According to PBEsol, rhombohedral InAlO3 (R32) (+1.5% uniaxial strain along [1-100]) (remark: doubtful) has a hole effective mass (harmonic mean over directions) of 1.652 m₀. At the r2SCAN level, orthorhombic TiPtSi (Pnma) (+1.6% biaxial strain in the (001) plane) shows an energy difference ΔE with respect to the unstrained lattice of 8.227 meV atom⁻¹ and a ⟨σ_∥⟩ (tension positive) of 5.352 GPa. According to r2SCAN, tetragonal CdZnS2 (P-4m2) (remark: without LO-TO splitting) has a maximum zone-center phonon frequency (no LO-TO splitting) of 310 1/cm. According to PBE, hexagonal IrCu (P-6m2) has a single-crystal elastic constant C13 of 137.0 GPa, a single-crystal elastic constant C33 of 350.6 GPa, a single-crystal elastic constant C44 of 54.03 GPa, an orientationally averaged unscreened plasma frequency of 5.879 eV, an ω_p (basal plane) of 6.630 eV and a direction-averaged ρλ of 6.764 10⁻¹⁶ Ω m². According to PBEsol, Co2P (Pnma) (+1.2% biaxial strain in the (100) plane) (remark: doubtful) has a density of states within about 0.4 eV of the Fermi energy of 0.897 states/eV per atom. At the PBE level, monoclinic GeSi5N8 (Pm) (-2% uniaxial strain along [100]) shows a lattice parameter a of 7.563 angstrom, a lattice parameter b of 2.962 angstrom, a length of lattice vector c of 7.753 angstrom, a mass density of 3.557 g/cm³, a mean distance to the closest neighbouring atom of 1.745 angstrom and a shortest bond length from N to its first coordination sphere of 1.726 angstrom. At the HSEsol level, a sheet of SnGeBi4Te8 (+2% uniaxial strain in its plane, at right angles to a shortest lattice vector) (remark: doubtful) shows an electron affinity of 5.12 eV. At the PBEsol level, rutile chromium dioxide (+0.5% uniaxial strain along [001]) shows a lattice parameter a of 4.389 angstrom, a length of lattice vector c of 2.904 angstrom, a mass density of 4.985 g/cm³, a mean distance to the closest neighbouring atom of 1.884 angstrom, a shortest bond length from O to its first coordination sphere of 1.884 angstrom and a longest O–X distance (X = first-shell neighbor) of 1.896 angstrom. In the lab, unstrained CrO2 (P42/mnm) shows a = 4.41 Å. In the lab, unstrained CrO2 (rutile, P42/mnm) shows a density of 4.83 g/cm³. According to PBE, hexagonal TaNb2N3 (P-6m2) (+1.5% biaxial strain in the (0001) plane) has a density of states within about 0.2 eV of the Fermi energy of 0.098 states/eV per atom. At the PBE level, hexagonal AgCu3InBi (P-6m2) shows a mean atomic volume of 18.5 Å3/atom. According to LDA (VWN), PtSeTe (P3m1) (at 2 GPa) has a DOS(E_F) of 0.357 states/eV per atom. According to PBEsol, a sheet of Sb2Te3 has an ionization energy of 4.94 eV. According to MACE-MPA-0 (machine-learned potential), rhombohedral MgHgSeTe (R3m) (remark: without LO-TO splitting) has a maximum zone-center phonon frequency (no LO-TO splitting) of 223 1/cm. According to revPBE, rutile titania (P42/mnm) has a computed E_g of 1.91 eV. Experimentally, it has a band gap of 3.05 eV (rutile, crystalline). According to MACE-MPA-0 (machine-learned potential), La3YO6 (P3m1) (-2% uniaxial strain along [1-100]) has a mean atomic volume of 15.9 Å3/atom. According to SevenNet-l3i5 (machine-learned potential), tetragonal YScIn2N4 (I4/mmm) has a single-crystal elastic constant C44 of 86.96 GPa. According to PBE+U, orthorhombic EuCo2Ga3 (Cmcm) has a magnetic moment per atom of 1.19 μB/atom. At the PET-MAD-S 1.6 (machine-learned potential) level, cubic Zr4CN3 (Pm-3m) (+1.2% biaxial strain in the (001) plane) shows an energy difference ΔE with respect to the unstrained lattice of 5.678 meV atom⁻¹ and a ⟨σ_∥⟩ (tension positive) of 5.951 GPa. According to PBE+D3(BJ), trigonal NbMoSe3S (P3m1) (+1.5% biaxial strain in the (0001) plane) has a mean atomic volume of 20.3 Å3/atom. At the AM05 level, CrSi (Pm-3m) shows a heat of formation of -0.18 eV per atom. Experiment gives CrSi (P213) a formation enthalpy of -15 kcal/mol, or -0.325 eV/atom (298 K). At the PBE+U level, orthorhombic Co2TcO4 (Imma) shows a heat of formation of -1.54 eV per atom. According to PBEsol, VS2 (Pa-3) (-2% biaxial strain in the (001) plane) has a magnetic moment per atom of 0.47 μB/atom. At the PBEsol level, Pt2AuAg (P2/m) (+1.5% biaxial strain in the (001) plane) shows a mean atomic volume of 16.0 Å3/atom. According to PET-OMat-S (machine-learned potential), MnNbO4 (Cmmm) (remark: not the ground state; without LO-TO splitting) has a maximum zone-center phonon frequency (no LO-TO splitting) of 735 1/cm.